DFT results

DFT-r2SCAN run on CoPtSi [Pnma], (210) surface finished: E_surf = 1.47 J/m2
r²SCAN+rVV10 run on thallous hexafluorophosphate [Pa-3, #205] finished: net spin moment = 0.00 μB/atom
DFT-HSE06 run on Co4LaSb9Sn3 [R3, #146] finished: calculated band gap = 0.43 eV
DFT-r2SCAN run on Al4RhRu [P4/mmm, #123] finished: v_F (rms) = 3.35 10⁵ m/s, plasma frequency for light polarized along a = 2.48 eV, unscreened plasma frequency along b = 2.48 eV, intraband plasma frequency for c-axis polarisation = 2.40 eV
DFT-r2SCAN run on Cd2SeS [I-42d], temperature: 300 finished: lattice thermal conductivity along the most conductive direction at room temperature (BTE, r2SCAN) = 8.03 W m-1 K-1, κ_L (avg., isotopically pure, 300 K, r2SCAN-BTE) = 8.10 W m-1 K-1, proportion of the scattering of heat-conducting phonons due to four-phonon processes at room temperature with the r²SCAN meta-GGA = 35 %, phonon MFP at 50% of cumulative κ_L at room temperature from the Boltzmann transport equation with r2SCAN = 227.2 nm, phononic thermal conductivity κ_ph parallel to the crystallographic a axis at room temperature from the BTE at the r2SCAN level = 7.90 W m-1 K-1, lattice thermal cond. κ_latt ∥ b (T = 300 K, r2SCAN, Boltzmann eq.) = 7.90 W m-1 K-1
r²SCAN+rVV10 run on CaMgTe2 (10-11) surface [P-3m1, #164] finished: E_surf = 0.60 J/m2
DFT-r2SCAN run on NaNbO2 [P6_3/mmc, #194] finished: electronic contribution to the dielectric constant from r2SCAN = 7.76
DFT-r2SCAN run on Mn3O7Zn [P6_3, #173] finished: V/N = 10.4 Å³ per atom
HSE06+D3 run on Ga2GeTe2 [R3m, #160] finished: net spin moment = 0.00 μB/atom
DFT-PBEsol run on Mg12N3Sc2 [R-3m, #166] finished: elastic shear modulus = 33 GPa, E-modulus = 82 GPa
Boltzmann equation in r²SCAN+rVV10 run on Hg2CdZnS4 [Pmn21], temperature: 300 finished: orientation-averaged phonon thermal conductivity at room temperature from r²SCAN Boltzmann transport calculations = 0.83 W m-1 K-1, κ_lat along the lowest-conductivity axis (T = 300 K, BTE, r²SCAN) = 0.62 W m-1 K-1, anisotropy factor κ_lat(max)/κ_lat(min) at room temperature from the BTE with the r2SCAN meta-GGA = 1.78, mean fractional phonon linewidth ⟨Γ/ω⟩ at room temperature from vdW-corrected r²SCAN = 3.8 %, relative coherence contribution to the lattice thermal conductivity at room temperature (BTE, r2SCAN) = 16.78 %
r²SCAN+U run on CmVO4 [P2_1/c, #14] finished: V/N = 13.2 Å³ per atom